{"formula": "ordered Ba2AsCl0.5Br0.5", "sg": "P2/m", "case": "constrained to the Sr4As2ClBr lattice", "xc": "r2SCAN meta-GGA", "lowest optical phonon at the zone centre (negative if imaginary) [cm⁻¹]": 36.96}